{"compound": "intermetallic Pd5Pb", "space_group": "C2/m, No. 12", "method": "LAK", "electronic density of states near the Fermi level (within about 0.2 eV) [states/eV per atom]": 0.542}
{"compound": "intermetallic Mg2RuGa3", "space_group": "R-3m, No. 166", "method": "mBEEF", "electronic density of states near the Fermi level (within about 0.2 eV) [states/eV per atom]": 0.355}
{"compound": "MoAs2", "space_group": "C2/m", "system": "at 10 GPa", "method": "vdW-DF2", "electronic density of states near the Fermi level (within about 0.2 eV) [states/eV per atom]": 0.330}
{"compound": "WTiSi2", "space_group": "P21/m", "method": "r2SCAN meta-GGA", "electronic density of states near the Fermi level (within about 0.2 eV) [states/eV per atom]": 0.461}
{"compound": "intermetallic Sc4AlGa3", "space_group": "Cm, No. 8", "method": "DFT-LDA", "electronic density of states near the Fermi level (within about 0.2 eV) [states/eV per atom]": 1.014}
{"compound": "intermetallic ZrPd2Zn", "space_group": "P63/mmc, No. 194", "method": "HSE06 hybrid DFT", "electronic density of states near the Fermi level (within about 0.2 eV) [states/eV per atom]": 0.465}
{"compound": "intermetallic V5Cu", "space_group": "Cmmm, No. 65", "method": "optB88-vdW", "electronic density of states near the Fermi level (within about 0.2 eV) [states/eV per atom]": 1.079}
{"compound": "Na3ZnF6", "space_group": "R3", "method": "DFT-LDA", "remark": "doubtful: the average over energy may be far from the value at the Fermi level itself, and can even change the other way", "electronic density of states near the Fermi level (within about 0.2 eV) [states/eV per atom]": 1.009}